DFT results

LDA predicts that hexagonal PtAs (P63/mmc, #194) has an electronic DOS in a window of about ±0.4 eV centered on the Fermi energy of 0.488 states/eV per atom.

PBE gives rhombohedral MoCoNiSi3 (R3m, #160) (remark: doubtful: the average over energy may be far from the value at the Fermi level itself, and can even change the other way) an electronic DOS in a window of about ±0.4 eV centered on the Fermi energy of 0.534 states/eV per atom.

PBEsol predicts that the neutral In_Ga defect in orthorhombic In3GaPSb3 (Amm2, #38) (32 atoms per supercell, pure elements as reference) has a ΔEf of 0.22 eV.

HSE06@PBE gives a nanosheet of PtSTe (remark: doubtful) an electron affinity (EA) of 3.81 eV.

SCAN predicts that tetragonal CdPbSe2 (P4/mmm, #123) (remark: doubtful: it includes the strain energy of another functional's geometry) has an enthalpy of mixing ΔH_mix from the Fm-3m end members PbSe and CdSe of 56.92 meV/atom.

vdW-DF gives the (101) surface of CaFe2P2 (I4/mmm) (7.1 Å film) (remark: doubtful: it includes the strain energy of another functional's geometry) a surface formation energy of 1.62 J m⁻².

rev-vdW-DF2 gives the (010) surface of orthorhombic CoNiSi2 (Pmc21, #26) (17.2 Å thick) (remark: doubtful: it includes the strain energy of another functional's geometry) a surface formation energy of 3.26 J m⁻².

PBEsol predicts that orthorhombic ZrTiSi4 (F222, #22) (remark: doubtful: it includes the strain energy of another functional's geometry) has a ΔHf of -0.63 eV atom⁻¹.

PBE gives trigonal MgCdSe2 (P3m1, #156) an electron effective mass m* of 0.13 mₑ.

r2SCAN+D3(BJ) gives a nanosheet of monoclinic BiSb5Se2Te7 (Cm, #8) (number of layers: 1) a cleavage energy Ecl of 0.30 J m⁻².

r2SCAN predicts that cubic CdZnGa4O8 (F-43m, #216) has a calculated largest eigenvalue gap in the neighborhood of the Fermi level of 2.621 eV and a calculated E_gap (HOMO-LUMO) of 2.621 eV.

PBEsol predicts that rhombohedral Fe3Ni3O8 (R-3m, #166) (remark: doubtful) has an electronic DOS in a window of about ±0.4 eV centered on the Fermi energy of 0.683 states/eV per atom, a spin polarisation near the Fermi level of -82.36 % and a maximum atom-resolved spin moment of 1.335 μ_B.

PET-OMat-S (machine-learned potential) gives orthorhombic ScHf2ZrN (Cmcm, #63) a polycrystalline shear modulus in the Voigt-Reuss-Hill approximation of 62.02 GPa, a polycrystalline Young's modulus (Hill) of 156.3 GPa, a Γ-point frequency of the computational cell's topmost phonon branch of 559.4 cm⁻¹, an enthalpy of mixing ΔH_mix from the Cmcm end members ScZr3N and ScHf3N of -10.84 meV/atom, a Voigt-Reuss-Hill Poisson ratio ν_VRH of 0.260 and a polycrystalline longitudinal sound velocity of 4.615 km s⁻¹.

EAM (force field) predicts that the (010) surface of Fe3CoPdNi (Cm) (3.6 Å film) has a surface formation energy of 1.75 J m⁻².

PBE+rVV10L predicts that LN-type ZnTiO3 has a calculated largest eigenvalue gap in the neighborhood of the Fermi level of 2.881 eV and a calculated E_gap (HOMO-LUMO) of 2.881 eV. Experiment gives ZnTiO3 (R-3) a band gap of 3.1 eV.

PBE+rVV10L gives the (11-20) surface of trigonal Sn3CGe2 (P3m1, #156) (6.2 Å thick) (remark: doubtful: it includes the strain energy of another functional's geometry) a surface formation energy of 0.43 J m⁻².